Within DFT (r2SCAN), rhombohedral FeCuSb₂O₆ (#146) is found to have a magnetization M of 0.50 μB per atom.
orthorhombic MnSO₄ (#63) was studied in DFT (r2SCAN), where its largest O–ligand distance in the first coordination shell equals 1.497 Å.